First-principles data

AlPSe (C2/m, monoclinic) | r2SCAN+rVV10 | second-order elastic constant C11 20.1 GPa | second-order elastic constant C12 8.8 GPa | second-order elastic constant C13 13.0 GPa | second-order elastic constant C22 119 GPa | second-order elastic constant C23 18.2 GPa | second-order elastic constant C33 43.2 GPa
LaPdGa2 (Cmmm, orthorhombic) | r²SCAN | average net Bader charge per La atom 1.56 e | average net Bader charge per Pd atom -1.01 e | average net Bader charge per Ga atom -0.27 e
Sc3ZnIn2 (P4/mmm) | r²SCAN | volume per atom 21.0 A^3/atom
SrYInCl6 (P-31c, trigonal) | r2SCAN+rVV10 | 4d-projected electron count per Y site in the occupied bands 1.6 | 5s-projected electron count per In site in the occupied bands 2.0 | In 5s-band center vs. VBM (occupied states) -1.81 eV | 5p-projected electron count per In site in the occupied bands 0.7 | 3p-projected electron count per Cl site in the occupied bands 5.6 | Cl 3p-band center vs. VBM (occupied states) -2.72 eV
Rb2CeAcS4 (P2/m) | r2SCAN+rVV10 | magnitude of the Ce spin magnetic moment with spin-orbit coupling 0.99 Bohr magnetons | net spin magnetisation including spin-orbit coupling 0.99 μB per formula unit
Li3Pu2HfSe6 (C2/m, monoclinic) | r²SCAN | 6d-projected electron count per Pu site in the occupied bands 2.0 | 5f-projected electron count per Pu site in the occupied bands 5.5 | mean energy of the filled plutonium 5f states measured from the Fermi level -0.94 eV | 5d-projected electron count per Hf site in the occupied bands 2.6 | 4p-projected electron count per Se site in the occupied bands 4.7 | mean energy of the filled selenium 4p states measured from the Fermi level -3.82 eV
RbK2LaF6 (R3, rhombohedral) | r2SCAN + SOC | hole-band spin splitting 14 meV | valence-band spin-splitting coefficient α 0.10 eV Å | energy separation of the spin-split conduction bands 0.00 meV
C10H18N2O2 (P-1, triclinic) | r2SCAN+rVV10 | second-order elastic constant C24 -2.8 GPa | second-order elastic constant C25 -0.1 GPa | second-order elastic constant C26 0.3 GPa | second-order elastic constant C34 -7.7 GPa | second-order elastic constant C35 -1.5 GPa | second-order elastic constant C36 1.2 GPa
Ag5ScF8 (I-4, tetragonal) | r²SCAN | second-order elastic constant C16 -3.5 GPa
A15 Nb3Pt (Pm-3n, cubic) | r²SCAN | Fermi-level DOS projected onto Nb 4d orbitals (per eV per Nb atom) 1.45 | Fermi-level DOS projected onto Pt 5d orbitals (per eV per Pt atom) 0.73
Ni6SnSe2 (I4mm, tetragonal) | r²SCAN | net spin magnetisation including spin-orbit coupling 0.11 μB per formula unit
ordered ZrGe0.5Si0.5 (P21/m, monoclinic) | r²SCAN | interband contribution to ε2 at 0.5 eV 67 | interband contribution to ε2 at 0.75 eV 51 | interband contribution to ε2 at 1 eV 36 | interband contribution to ε2 at 1.25 eV 30 | interband contribution to ε2 at 1.5 eV 27 | interband contribution to ε2 at 2 eV 18
LaAu2Al3 (P6/mmm) | r²SCAN | average atomic basin volume of lanthanum from Bader analysis 22.2 Å³ | average atomic basin volume of gold from Bader analysis 28.4 Å³ | average atomic basin volume of aluminum from Bader analysis 13.0 Å³
CaRh2GaSi (I4mm, tetragonal) | r²SCAN | calculated band gap Eg 0.00 eV
La3Ag2Ga4 (C2/m, monoclinic) | r²SCAN | plasma frequency 2.50 eV | square root of the mean-square Fermi velocity 3.26 ×10⁵ m/s | product of resistivity and mean free path 27.6 ×10⁻¹⁶ Ω m² | lowest plasma frequency ωp 2.25 eV | ωp,max 2.79 eV | product of resistivity and electron mean free path along the most favourable axis 20.9 ×10⁻¹⁶ Ω m²
Pd3Bi2As (Cmc21, orthorhombic) | r²SCAN | absolute value of the nuclear quadrupole coupling constant of arsenic 46.5 MHz | maximum arsenic nuclear quadrupole resonance (NQR) frequency 23.5 MHz